1. (101)-oriented α-cristobalite SiO2 with a single-silanol surface concentration of 4.9 × 10¹⁴ cm⁻², Mo atom (in Cl4Mo; bonded to 4 Cl, and to O of the surface) of the adsorbed product of the step O-H* + MoCl5 → O-MoCl4* + HCl, surface coverage 0.61 nm⁻²: PBEsol ΔSCF on r2SCAN+rVV10 geometries (remark: not checked against measurements; the product may have lower forms; less sure, as electrons probably drifted into a level that the hole pulls down; about the mean of a spin-split line; functionals disagree widely; less sure for a transition metal in a compound) core-level Mo 3d5/2 binding-energy shift (relative to Mo bonded to 6 C in gaseous hexacarbonylmolybdenum) 3.19 eV
2. bare Ru(0001), reaction HfCp(NMe2)3 → C11H22HfN3* + H* (by C-H scission; HfCp(NMe2)3 = (cyclopentadienyl)tris(dimethylamido)hafnium) at a full inhibitor layer of butylphosphonic acid (bound by BuPO3H2 → PC4H10O3* + ½ H2; 5.7 per nm²), less one molecule per cell,, 1.57 nm² cell, gas at 10 Pa: transition-state theory on optB88-vdW//r2SCAN+rVV10 (remark: not checked against measurements; from a constrained structure, not a true saddle; the final products' energy is unknown; the reference layer relaxed to a lower form; with estimated vibrations) log10 of the net rate per site in s⁻¹, ignoring competing reactions (150 °C) -59.2, log10 of the net rate per site in s⁻¹, ignoring competing reactions (250 °C) -49.3, log10 of the net rate per site in s⁻¹, ignoring competing reactions (350 °C) -42.4
3. parallel WS2 bilayer at 50% of the in-plane displacement from AbA BcB to AbA CaC, out-of-plane pressure of 1 GPa, stacking labeled bottom to top, anions in uppercase: HSE06-D3(BJ) on r2SCAN+rVV10 geometries (remark: not checked against measurements; sensitive to the layer spacing, which this method didn't relax) energy (enthalpy) relative to AbA BcB stacking 31.04 meV per unit cell
4. SiBr4 adsorbed on bare Si(100), with buckled dimers (p(2×2)), coverage 0.85 per nm², intact: rev-vdW-DF2//r2SCAN+rVV10 (remark: the same calculation in r2SCAN+rVV10 missed its lab check; at best metastable, as a reacted form is lower in r2SCAN+rVV10) adsorption energy (negative if bound) -0.55 eV